At the r2SCAN level, Ba3YSb2O9 in P-3m1 shows a formation energy of -2.70 eV/atom.
According to HSE06, CuZnGaTe3 in C222_1 has a formation energy of -0.49 eV/atom.
At the PBEsol level, MgZnAl2 in Cmcm shows a formation energy of -0.03 eV/atom.
At the r2SCAN level, Rb7PaTa6O21 in R3 shows a formation energy of -2.90 eV/atom.
According to r2SCAN, YThS2 in R-3m has a formation energy of -2.14 eV/atom.
According to r2SCAN+rVV10, BaSrSn in P4/nmm has a formation energy of -0.76 eV/atom.
At the r2SCAN level, MoBeGa2 in I4/mmm shows a formation energy of -0.18 eV/atom.
At the r2SCAN level, NdBi2O4I in P4/mmm shows a formation energy of -2.04 eV/atom.